Simulation summary

compound	symmetry	system	method	remark	result
ZnSnN₂	No. 8	-	r2SCAN	-	volume per atom 13.6 Å³/atom
InGaSe₂	No. 156	under uniaxial strain of +1.5% in the [112̄0] direction	PBEsol+D3(BJ)	-	computed minimum vertical band gap 0.223 eV
Hf9Mo4Ni	P63/mmc	-	PBE	-	formation energy from the elements -0.19 eV atom⁻¹
Sc₃InAl₂N₆	No. 8	ε_biax = +1.5% in the (001) plane	PBEsol	-	longest center-to-vertex distance in the In coordination polyhedron 2.319 angstrom; strain perpendicular to the (001) plane -0.629 %
defect pyrochlore CsW₂O₆	-	ε_biax = +1% in the (001) plane	PBE	-	ρ_calc 6.883 g/cm3; average nearest-neighbor distance 2.098 angstrom; smallest first-neighbour distance of cesium 3.273 angstrom; longest center-to-vertex distance in the Cs coordination polyhedron 3.335 angstrom; strain perpendicular to the (001) plane -0.727 %
Cs2SiCl2F4	I4/mmm	-0.5% biaxial strain in the (110) plane	PBEsol	-	volume per atom 22.3 Å³/atom
Tl₂Ga₂SeTe₃	No. 42	under uniaxial strain of +1.5% in the [100] direction	HSE06@PBE	-	computed minimum vertical band gap 0.652 eV
GaAl₂Sb₂As	No. 44	-	PET-OMat-S (machine-learned potential)	-	formation energy from the elements -0.22 eV atom⁻¹
HfTi₃O₈	No. 12	uniaxial ε_[001] = +1.6%, ε⊥ = 0	GFN1-xTB (tight binding)	doubtful	electron effective mass m* 1.35 m_e
Ga₆PAs₅	No. 156	lattice parameters set to Al₆PAs₅ values	revPBE+D3	-	electron effective mass m* 0.05 m_e
YAl₃N₄	No. 65	ε_biax = +3% in the (001) plane	PBE	-	lattice parameter along the a axis 6.325 angstrom; unit-cell parameter b 8.828 angstrom; unit-cell parameter c 3.043 angstrom; ρ_calc 4.415 g/cm3; average nearest-neighbor distance 2.141 angstrom; smallest first-neighbour distance of aluminum 2.079 angstrom
YTiO₃	No. 221	-	SevenNet-l3i5 (machine-learned potential)	-	energy difference ΔE with respect to the R3̄c phase 180.6 meV/atom